* monoclinic OsSbS (P2_1/c), (001) surface plane, 8.7 Å thick: PBE (remark: doubtful: it includes the strain energy of another functional's geometry) surface energy γ 1.3 J m-2
* α-PbF2, (010) surface plane, 5.8 Å thick: PBEsol surface energy γ 0.3 J m-2
* TiIrSi2 (P21/m), (001) surface, 12.0 Å film: r2SCAN+rVV10 (remark: doubtful: it includes the strain energy of another functional's geometry) surface energy γ 2.2 J m-2
* hexagonal IrRu (P-6m2), (11-20) surface plane, 9.5 Å thick: MACE-MPA-0 (machine-learned potential) surface energy γ 3.1 J m-2
* TiTaC2 (P4/mmm), (110) surface, 6.6 Å film: LDA (remark: doubtful: it includes the strain energy of another functional's geometry) surface energy γ 2.0 J m-2
* InGaPSb (R3m), (11-20) surface, 6.3 Å film: PBEsol surface energy γ 0.4 J m-2
* delafossite CuInO2 (R-3m), (10-10) surface, 6.8 Å film: PBE+D3(BJ) (remark: doubtful: it includes the strain energy of another functional's geometry) surface energy γ 1.5 J m-2
* tetragonal CdAg5Mg4 (P4/mmm), (110) surface plane, 9.5 Å thick: PBE surface energy γ 0.8 J m-2
* monoclinic Al3Ni2Rh (C2/m), (001) surface plane, 6.2 Å thick: MACE-MPA-0 (machine-learned potential) surface energy γ 1.5 J m-2
* AlH3 (Pnnm), (010) surface, 11.0 Å film: SCAN (remark: doubtful: it includes the strain energy of another functional's geometry) surface energy γ 0.6 J m-2
* epsilon-SnAg3 (Pmmn), (100) surface plane, 9.5 Å thick: PBE+D3 (remark: doubtful: it includes the strain energy of another functional's geometry) surface energy γ 1.1 J m-2
* orthorhombic MoSi2C3 (Imm2), (010) surface plane, 4.8 Å thick: r2SCAN (remark: doubtful: it includes the strain energy of another functional's geometry) surface energy γ 1.7 J m-2
* In2GaAs3 (P3m1), (11-20) surface, 4.2 Å film: PBEsol surface energy γ 0.5 J m-2
* orthorhombic NbTaAsP (Imm2), (010) surface plane, 3.4 Å thick: PBEsol (remark: doubtful: it includes the strain energy of another functional's geometry) surface energy γ 2.1 J m-2
* NbW2MoSi8 (Cmmm), (010) surface, 7.9 Å film: PET-OMat-S (machine-learned potential) surface energy γ 2.1 J m-2
* NiFe (R-3m), (11-20) surface, 6.3 Å film: PBE surface energy γ 2.2 J m-2